Computed values

## GaPOS3 (space group No. 1), -2.4% uniaxial strain along [001]
DD-r2SCANH results
calculated band gap: 4.9 eV